ZrCu2Be3 (Cmmm)
functional: DFT-r2SCAN
net magnetization: 0.00 Bohr magnetons per atom